YZrCu in Cmcm
functional: DFT-r2SCAN
volume: 21.8 Å³/atom

SrZn2Sn2 in No. 12
functional: DFT-r2SCAN
volume: 24.5 Å³/atom

ordered Cs0.5Na2.5Au in No. 71
functional: DFT-r2SCAN
volume: 33.1 Å³/atom

Rb2TlNbS4 in No. 82
functional: r2SCAN+rVV10
volume: 33.2 Å³/atom